Calculated properties

crystal	symmetry	theory	result
Hf3MnSe8	R-3m	r2SCAN+rVV10	field gradient Vzz (Mn) -1.52 ×10²¹ V/m²; field gradient's asymmetry (Mn) 0.00; quadrupole coupling size (Mn) 12.1 MHz; highest NQR line (Mn) 3.63 MHz; field gradient Vzz (Hf) -5.19 ×10²¹ V/m²; field gradient's asymmetry (Hf) 0.71
ZnPt3	I4/mmm	r²SCAN	field gradient Vzz (Zn) -0.16 ×10²¹ V/m²; field gradient's asymmetry (Zn) 0.00; quadrupole coupling size (Zn) 0.469 MHz; highest NQR line (Zn) 0.141 MHz
CoV3N	Cmcm	r²SCAN	field gradient Vzz (Co) -5.13 ×10²¹ V/m²; field gradient's asymmetry (Co) 0.35; quadrupole coupling size (Co) 52.1 MHz; highest NQR line (Co) 11.0 MHz; field gradient Vzz (N) -0.71 ×10²¹ V/m²; field gradient's asymmetry (N) 0.02
Au7Pt5Ba	Imm2	r²SCAN	field gradient Vzz (Ba) 1.98 ×10²¹ V/m²; field gradient's asymmetry (Ba) 0.07; quadrupole coupling size (Ba) 11.3 MHz; highest NQR line (Ba) 5.65 MHz